- CaAu2SiTe4 [I222]: r²SCAN+rVV10 Bader volume averaged over Ca sites 16.6 Å³, Bader volume averaged over Au sites 29.4 Å³, Bader volume averaged over Si sites 16.1 Å³, Bader volume averaged over Te sites 38.4 Å³
- Na2CrSe3 [C2/m]: r2SCAN Bader volume averaged over Na sites 9.4 Å³, Bader volume averaged over Cr sites 10.7 Å³, Bader volume averaged over Se sites 33.9 Å³
- BaZn2Ga6 [P4/mmm]: r2SCAN Bader volume averaged over Ba sites 27.0 Å³, Bader volume averaged over Zn sites 19.3 Å³, Bader volume averaged over Ga sites 19.3 Å³
- TaV3Se8 [R-3m]: r²SCAN+rVV10 Bader volume averaged over Ta sites 12.9 Å³, Bader volume averaged over V sites 9.9 Å³, Bader volume averaged over Se sites 27.3 Å³
- Y2Ni3Ga5 [Ibam]: r2SCAN Bader volume averaged over Y sites 15.3 Å³, Bader volume averaged over Ni sites 15.7 Å³, Bader volume averaged over Ga sites 17.1 Å³
- aluminium vanadate [Pnc2]: r2SCAN Bader volume averaged over Al sites 3.3 Å³, Bader volume averaged over V sites 6.2 Å³, Bader volume averaged over O sites 11.4 Å³
- Cd2Fe2O7 [Fd-3m]: r²SCAN+U Bader volume averaged over Cd sites 13.4 Å³, Bader volume averaged over Fe sites 6.4 Å³, Bader volume averaged over O sites 11.4 Å³
- C10H7BrN2 [P21/c]: r²SCAN+rVV10 Bader volume averaged over C sites 9.9 Å³, Bader volume averaged over H sites 5.8 Å³, Bader volume averaged over N sites 17.9 Å³, Bader volume averaged over Br sites 35.1 Å³
- Mg3FePd12 [P4/mmm]: r2SCAN Bader volume averaged over Mg sites 5.4 Å³, Bader volume averaged over Fe sites 10.7 Å³, Bader volume averaged over Pd sites 17.7 Å³
- KNaCa2Cl6 [R3]: r²SCAN+rVV10 Bader volume averaged over K sites 21.3 Å³, Bader volume averaged over Na sites 9.8 Å³, Bader volume averaged over Ca sites 13.1 Å³, Bader volume averaged over Cl sites 35.8 Å³
- K3Sr2SbO6 [C2/m]: r2SCAN Bader volume averaged over K sites 19.4 Å³, Bader volume averaged over Sr sites 17.1 Å³, Bader volume averaged over Sb sites 9.7 Å³, Bader volume averaged over O sites 16.2 Å³
- KTlGeSeS2 [P-1]: r²SCAN+rVV10 Bader volume averaged over K sites 22.2 Å³, Bader volume averaged over Tl sites 31.0 Å³, Bader volume averaged over Ge sites 13.5 Å³, Bader volume averaged over Se sites 38.5 Å³, Bader volume averaged over S sites 31.9 Å³
- Sm4N2S3 [C2/m]: r2SCAN Bader volume averaged over Sm sites 18.2 Å³, Bader volume averaged over N sites 18.9 Å³, Bader volume averaged over S sites 31.6 Å³
- La8Rh2C [C2/m]: r2SCAN Bader volume averaged over La sites 32.3 Å³, Bader volume averaged over Rh sites 31.9 Å³, Bader volume averaged over C sites 18.9 Å³
- Tl3TbEr2Se6 [C2/m]: r²SCAN+rVV10 Bader volume averaged over Tl sites 30.2 Å³, Bader volume averaged over Tb sites 16.9 Å³, Bader volume averaged over Er sites 15.7 Å³, Bader volume averaged over Se sites 33.1 Å³
- Na3Pa2ZrTe6 [C2/m]: r²SCAN+rVV10 Bader volume averaged over Na sites 9.9 Å³, Bader volume averaged over Pa sites 23.9 Å³, Bader volume averaged over Zr sites 17.7 Å³, Bader volume averaged over Te sites 44.5 Å³
- CaPd8Al4 [I4/mmm]: r2SCAN Bader volume averaged over Ca sites 12.6 Å³, Bader volume averaged over Pd sites 20.4 Å³, Bader volume averaged over Al sites 7.0 Å³
- Sr6Ag5In [Immm]: r2SCAN Bader volume averaged over Sr sites 21.6 Å³, Bader volume averaged over Ag sites 38.2 Å³, Bader volume averaged over In sites 43.1 Å³
- FeCoIrZn [F-43m]: r2SCAN Bader volume averaged over Fe sites 10.1 Å³, Bader volume averaged over Co sites 11.4 Å³, Bader volume averaged over Ir sites 18.7 Å³, Bader volume averaged over Zn sites 10.2 Å³
- CaHf15O31 [P1]: r2SCAN Bader volume averaged over Ca sites 11.9 Å³, Bader volume averaged over Hf sites 10.0 Å³, Bader volume averaged over O sites 12.2 Å³
- Pd4AuBi2 [C2/m]: r2SCAN Bader volume averaged over Pd sites 17.1 Å³, Bader volume averaged over Au sites 21.2 Å³, Bader volume averaged over Bi sites 21.3 Å³
- C25H34O3 [P1]: r²SCAN+rVV10 Bader volume averaged over C sites 8.7 Å³, Bader volume averaged over H sites 6.7 Å³, Bader volume averaged over O sites 16.1 Å³
- LaIrSiP [P4/nmm]: r2SCAN Bader volume averaged over La sites 20.7 Å³, Bader volume averaged over Ir sites 22.7 Å³, Bader volume averaged over Si sites 9.0 Å³, Bader volume averaged over P sites 27.7 Å³
- Ca2GeSe3 [Immm]: r²SCAN+rVV10 Bader volume averaged over Ca sites 13.6 Å³, Bader volume averaged over Ge sites 18.9 Å³, Bader volume averaged over Se sites 34.1 Å³
- MgGa [Cmcm]: r2SCAN Bader volume averaged over Mg sites 7.3 Å³, Bader volume averaged over Ga sites 32.2 Å³
- LaRh2Zn9 [I41/amd]: r2SCAN Bader volume averaged over La sites 22.4 Å³, Bader volume averaged over Rh sites 19.0 Å³, Bader volume averaged over Zn sites 14.4 Å³
- β-Cu2P2O7 [C2/m]: r2SCAN Bader volume averaged over Cu sites 10.2 Å³, Bader volume averaged over P sites 2.7 Å³, Bader volume averaged over O sites 13.6 Å³
- Hf2Ru5B2As [P4/mbm]: r2SCAN Bader volume averaged over Hf sites 12.1 Å³, Bader volume averaged over Ru sites 15.5 Å³, Bader volume averaged over B sites 7.7 Å³, Bader volume averaged over As sites 14.4 Å³
- NaSrInCl6 [P-31c]: r²SCAN+rVV10 Bader volume averaged over Na sites 9.7 Å³, Bader volume averaged over Sr sites 18.9 Å³, Bader volume averaged over In sites 13.5 Å³, Bader volume averaged over Cl sites 33.5 Å³
- YZr2Nb [P4/mmm]: r2SCAN Bader volume averaged over Y sites 20.9 Å³, Bader volume averaged over Zr sites 24.7 Å³, Bader volume averaged over Nb sites 26.0 Å³
- BaCuSb [I41md]: r²SCAN+rVV10 Bader volume averaged over Ba sites 27.7 Å³, Bader volume averaged over Cu sites 21.0 Å³, Bader volume averaged over Sb sites 36.7 Å³
- CaNiAs [I41md]: r2SCAN Bader volume averaged over Ca sites 13.4 Å³, Bader volume averaged over Ni sites 17.9 Å³, Bader volume averaged over As sites 25.7 Å³